DFT results

With r2SCAN+rVV10, we obtain for Ca₃TeSeS (space group Imm2) a density ρ of 3.70 g/cc, an energy above the convex hull of competing phases of 48 meV per atom and a cohesive energy of 4.69 eV/atom. With r2SCAN+rVV10, we obtain for LiCdAlTe3 (space group C2221) a density ρ of 4.69 g/cc and an energy above the convex hull of competing phases of 3 meV per atom. With DFT-r2SCAN, we obtain for Ga2Ti49O25 (space group P3m1) a density ρ of 5.15 g/cc, an energy above the convex hull of competing phases of 46 meV per atom, a cohesive energy of 5.96 eV/atom and a D(EF) of 0.31 per eV per atom. Calculations on trigonal Ti₂C (space group R-3m) with DFT-r2SCAN yield a density ρ of 4.52 g/cc, a cohesive energy of 6.39 eV/atom and a D(EF) of 0.671 per eV per atom. Calculations on NiGaGe (space group F-43m) with DFT-r2SCAN yield a density ρ of 7.51 g/cc, an energy above the convex hull of competing phases of 30 meV per atom, a cohesive energy of 4.06 eV/atom and a D(EF) of 0.33 per eV per atom. Calculations on ScAl₇P₈ (space group P3m1) with DFT-r2SCAN yield a density ρ of 2.35 g/cc, an energy above the convex hull of competing phases of 101 meV per atom and a cohesive energy of 4.28 eV/atom. With DFT-PBEsol, we obtain for HfGe₂ (space group P6₂22) a density ρ of 10.40 g/cc, an energy above the convex hull of competing phases of 33 meV per atom and a D(EF) of 0.35 per eV per atom. Calculations on LaSmGaAlO₆ (space group Pc) with DFT-r2SCAN yield a density ρ of 7.18 g/cc and an energy above the convex hull of competing phases of 21 meV per atom. Calculations on Ge4TeSe3 (space group Pmn21) with r2SCAN+rVV10 yield a density ρ of 5.62 g/cc, an energy above the convex hull of competing phases of 69 meV per atom and a cohesive energy of 3.49 eV/atom. Calculations on SrNiPd₄Zn₄ (space group P4/m) with DFT-r2SCAN yield a density ρ of 8.92 g/cc, an energy above the convex hull of competing phases of 197 meV per atom, a cohesive energy of 3.25 eV/atom and a D(EF) of 0.29 per eV per atom. Calculations on KMnS2 (space group I-4m2) with DFT-r2SCAN yield a density ρ of 2.83 g/cc, an energy above the convex hull of competing phases of 120 meV per atom, a cohesive energy of 3.56 eV/atom and a D(EF) of 0.41 per eV per atom. Calculations on CmSi₆₂P (space group R3m) with DFT-r2SCAN yield a density ρ of 2.56 g/cc, an energy above the convex hull of competing phases of 78 meV per atom and a cohesive energy of 4.61 eV/atom.